According to r²SCAN, an O atom (bonded to 2 In and 1 Ga; 2.13 Å from the defect) at an O vacancy with two H 3.5 and 4.1 Å away (charge 0; as two H on metals; the missing O was bonded to 1 In and 2 Ga; the metals nearest to the vacant site are Ga at 2.0 Å, In at 2.0 Å, Ga at 2.3 Å, In at 3.0 Å and In at 3.5 Å) in amorphous ternary oxide containing indium and gallium in a mole ratio of 1 to 2 (remark: such values missed their lab check; a learned potential made the glass) has a quadrupole coupling C_Q of ¹⁷O of 6.02 MHz and a field-gradient asymmetry η of 0.02. At the r²SCAN level, substitutional Na on the Ge site in zincblende Ge0.5Si0.5 (F-43m, #216) shows a distance from the Na atom to its nearest neighbour, Si (charge 0) of 2.80 Å and a displacement of the Na atom from the lattice site (charge 0) of 1.08 Å. At the HSE level, Y on Hf's site in a stack of amorphous HfO2 between TiN(001) electrodes (2.4 Å from the electrode's outer plane at interface 1, at a site bonded to 1 N + 5 O, 8.6×10¹³ per cm²) (remark: one site in one model) shows a number of Bader electrons that the electrode gains from the defect of -0.35 and a Bader charge of the Y atom of 2.21 e. At the r2SCAN+rVV10 on r2SCAN geometries level, cleavage along a (111) plane doped with Fe at Rh sites in cubic metallic rhodium (Fm-3m, #225) (4.0 Fe atoms/nm² (1 per 4 primitive surface cells), charge-neutral supercell, cleaved between atomic layers 2.19 Å apart) (remark: the same calculation in r2SCAN missed its lab check; r2SCAN probably overstates the clean faces' magnetism) shows a change in the relaxed work of separation per Fe atom (its segregation energy from the crystal to the new surface, negative if it embrittles) of -0.04 eV and a relative change in the relaxed work of separation (from the pure crystal's) of -0.5 %. According to HSE, C on Si's site with added H near the interface of nitrided SiO2 on 4H-SiC(11-20) (6.8 Å into the 4H-SiC from interface 1) (remark: one site in one model; the passivant doesn't stay bonded at the defect; not checked against measurements) has a passivation reaction energy (negative if exothermic) exchanging atoms with H2 molecules (Fermi level at mid-gap of 4H-SiC) of 0.77 eV. According to PBEsol on HSE06 geometries, a C–W defect pair (C_O–W_Hf) in ordered Hf0.5Zr0.5O2 (Pc, #7) (polar orthorhombic phase, Hf and Zr in alternate (001) planes, charge -1, spin 1/2, on the O site with 1 Hf and 2 Zr at a mean 2.11 Å, about C1 symmetry, nucleus: W with 1 C at 1.79 Å and 5 O at 2.02 to 2.35 Å, part of the defect and with the most spin) (remark: transition-metal guests' couplings missed their lab check; much of the isotropic part may be the PAW potential's error; the PAW potential made test molecules' isotropic parts too large; the orbital term is left out, and may be large; the isotropic part lacks core polarization) has an isotropic ¹⁸³W hyperfine coupling a of -92.2 MHz. At the HSE level, substitutional vanadium on the Y site in C-type yttrium(III) oxide (6-coordinate Y site, mean Y–O bond length 2.28 Å, spin-only moments 2 μB (charge 0) and 3 μB (charge -1)) shows a mass-weighted displacement ΔQ between the charge states (0/-1) of 1.80 amu^½ Å and a largest displacement of an atom between the charge states (0/-1) of 0.18 Å. At the r2SCAN+rVV10 level, Ga adsorbed on free-standing single-layer 2H-WSe2 shows a most stable charge with Fermi level in mid gap of 1 e. According to r²SCAN, rock salt AlN with In on 8.33% of the cation sites and La on 8.33% of the cation sites (stress-free, one quasi-random Al40In4La4N48 cell) (remark: the same calculation in r2SCAN+rVV10 missed its lab check) has an energy relative to the wurtzite phase of 539.7 meV per formula unit. At the GGA-PBEsol level, the band of the O-H stretch of hydrogen-bonded OH bonded to Si (one mode per cell) at the reacting site after the step O-SiMe3* + WF6 → O-WF5* + SiMe3F (earlier: SiMe3(NMe2) binds at O-H and loses NMe2 as HNMe2) on α-cristobalite SiO2(101) surface with 4.9 single silanol groups per nm² (in-plane cell area of 1.6 nm²) (remark: such values missed their lab check in r2SCAN+rVV10; the product may have lower forms) shows a harmonic wavenumber of 3576 cm-1. At the G0W0@ωB97X-D3(BJ)//ωB97X-D3(BJ) level, gaseous Rh(NMe2)2 (name: bis(dimethylamido)rhodium) (remark: not checked against measurements) shows a binding energy of occupied level 7 (counted from the highest, with levels of like energy grouped) of 8.4 eV, a binding energy of occupied level 8 (counted from the highest, with levels of like energy grouped) of 8.7 eV, a binding energy of occupied level 9 (counted from the highest, with levels of like energy grouped) of 9.4 eV, a binding energy of occupied level 10 (counted from the highest, with levels of like energy grouped) of 10.9 eV, a binding energy of occupied level 11 (counted from the highest, with levels of like energy grouped) of 12.6 eV and a binding energy of occupied level 12 (counted from the highest, with levels of like energy grouped) of 12.9 eV. At the HSE level, tetragonal (P42/nmc) ZrO2 with C on 3.12% of the anion sites and compensating vacancies on 3.12% of the O sites (stress-free, Zr32C2O60 cell) (remark: the same calculation in r2SCAN+rVV10 missed its lab check) shows a mean static permittivity (at fixed strain) of 43.3, a lowest principal static permittivity (at fixed strain) of 21.1, a middle principal static permittivity (at fixed strain) of 51.4 and a highest principal static permittivity (at fixed strain) of 57.6. According to r²SCAN, an In atom (neighbours O at 2.06, 2.06, 2.17 and 2.17 Å; H at 1.87 Å; nearest metal Zn at 3.07 Å; 1.87 Å from the defect) at interstitial H (charge -1; as H on metal; nearest metals In at 1.9 Å, In at 2.0 Å, In at 2.8 Å, Zn at 3.0 Å and In at 3.2 Å) in amorphous ternary oxide containing indium and zinc in a mole ratio of 5 to 1 (remark: such values missed their lab check, which had only other elements; a learned potential made the glass; usually not the lowest form at this charge; includes a lasting rearrangement of the glass) has a quadrupole coupling C_Q of ¹¹⁵In of 341 MHz and a field-gradient asymmetry η of 0.48. At the r2SCAN+rVV10 level, the reaction C=C + HCl → C(Cl)-CH of one molecule with one C=C bond in a-C:H with a hydrogen content of 36 at.% (simulation cell C96H54) (at one 1.37 Å bond picked for a low product, with the attacked C bonded to 1 H and 2 C, and the double bond's other C to 3 C at angles of 108° and 127° to the bond, in the product) (remark: the glass is a bond-switching model) shows a distance from the attacked C to the double bond's other C of 1.62 Å, a distance from the attacked C to the molecule's Cl of 1.82 Å, a distance from the molecule's Cl to the transferred H of 3.46 Å and a distance from the double bond's other C to the transferred H of 1.06 Å. At the r2SCAN on r2SCAN+rVV10 geometries level, a surface As atom (bonded to 3 Ga, and to Ti of the adsorbate; 0.2 Å below the adsorbate-free surface's top heavy atom) beside intact adsorbed Ti(NMe2)4 on clean (110) surface of GaAs (adsorption density 0.74 nm⁻²) shows a Bader charge of As (ground state) of -0.86 e and a Bader charge of As (with the core hole, counting its charge) of -0.85 e. At the HSE06 ΔSCF on r2SCAN+rVV10 geometries level, a Cl atom (bonded to Ti of the surface) of reacted SiH2Cl2 (split into ClH2Si (on O and Ti) and Cl (on Ti)) on clean anatase TiO2(101) surface (adsorption density 0.86 nm⁻²) (remark: its lab check passed, but had no case like this; other products may be lower) shows a core-level Cl 2p3/2 binding energy (from the vacuum level of the adsorbate-free surface, calibrated to one measured line) of 203.36 eV.